DFT results

The (100) surface of Cd2SnGeAs4 (I-4) (9.0 Å film) was studied in DFT (r2SCAN), where its γ_surf equals 0.68 J/m².
Within hybrid DFT (HSE06), the (001) surface of TlI3 (Pnma) (4.8 Å film) is found to have a γ_surf of 0.03 J/m².
the Ta5Ru3 (110) surface (P4/mmm, #123) (9.0 Å slab) was studied in HISS (remark: doubtful: it includes the strain energy of another functional's geometry), where its γ_surf equals 2.76 J/m².
Within HSEsol, the Ag8In (100) surface (I4/mmm, #139) (17.3 Å slab) (remark: doubtful: it includes the strain energy of another functional's geometry) is found to have a γ_surf of 1.06 J/m².
The (11-20) surface of BaAuZnIn (R3m) (6.8 Å film) was studied in DFT-PBEsol, where its γ_surf equals 0.68 J/m².
Within DFT (r2SCAN), the Sc6RhAs2 (10-10) surface (P-62m, #189) (19.0 Å slab) is found to have a γ_surf of 0.91 J/m².
The (100) surface of Co4PtNi8 (C2/m) (11.7 Å film) was studied in DFT (r2SCAN), where its γ_surf equals 2.51 J/m².
the Ti4TaRu3Cu2 (11-20) surface (R3m, #160) (4.3 Å slab) was studied in PET-OMAD-S (machine-learned potential), where its γ_surf equals 1.90 J/m².
the NbVMo3 (001) surface (Cmcm, #63) (8.8 Å slab) was studied in BEEF-vdW (remark: doubtful: it includes the strain energy of another functional's geometry), where its γ_surf equals 2.71 J/m².
The (010) surface of Sc6BiSe3 (P21/m) (3.8 Å film) was studied in hybrid DFT (HSE06) (remark: doubtful: it includes the strain energy of another functional's geometry), where its γ_surf equals 0.90 J/m².
Within DFT (r2SCAN), the NbMnRuIr (110) surface (F-43m, #216) (6.5 Å slab) is found to have a γ_surf of 2.46 J/m².
The (0001) surface of Sc4Ir2Rh (R-3m) (14.6 Å film) was studied in DFT (r2SCAN), where its γ_surf equals 1.16 J/m².
Within hybrid DFT (HSE06), the ScZnIn (11-20) surface (P63mc, #186) (4.5 Å slab) (remark: doubtful: it includes the strain energy of another functional's geometry) is found to have a γ_surf of 1.14 J/m².
the IrRh2Pt (11-20) surface (R-3m, #166) (8.1 Å slab) was studied in DFT (r2SCAN), where its γ_surf equals 2.62 J/m².
the K2VBr6 (111) surface (Fm-3m, #225) (17.6 Å slab) was studied in PET-OMat-S (machine-learned potential), where its γ_surf equals 0.03 J/m².
the LiNbOsSn (110) surface (F-43m, #216) (11.1 Å slab) was studied in DFT-PBEsol, where its γ_surf equals 2.15 J/m².
Within hybrid DFT (HSE06), the V4AlC2P (11-20) surface (P-6m2, #187) (4.4 Å slab) (remark: doubtful: it includes the strain energy of another functional's geometry) is found to have a γ_surf of 2.74 J/m².
Within DFT (r2SCAN), the SrPtAl2 (11-20) surface (R-3m, #166) (10.8 Å slab) is found to have a γ_surf of 1.17 J/m².
Within DFT (r2SCAN), the Ti3Ga (111) surface (Pm-3m, #221) (6.9 Å slab) is found to have a γ_surf of 2.06 J/m².
Within DFT (r2SCAN), the MnRhNiAl (110) surface (F-43m, #216) (6.2 Å slab) (remark: doubtful: it includes the strain energy of another functional's geometry) is found to have a γ_surf of 1.99 J/m².
the Ta2NbAl2 (101) surface (P4/mbm, #127) (12.4 Å slab) was studied in hybrid DFT (HSE06) (remark: doubtful: it includes the strain energy of another functional's geometry), where its γ_surf equals 2.67 J/m².
the BaAu2SnSb (100) surface (I-4m2, #119) (4.7 Å slab) was studied in DFT-PBEsol, where its γ_surf equals 0.65 J/m².
the Ba2InO4 (001) surface (I4/mmm, #139) (19.8 Å slab) was studied in PET-MAD-S 1.6 (machine-learned potential), where its γ_surf equals 0.57 J/m².
Within DFT-PBEsol, the La2ScAg (110) surface (P4mm, #99) (15.1 Å slab) is found to have a γ_surf of 0.90 J/m².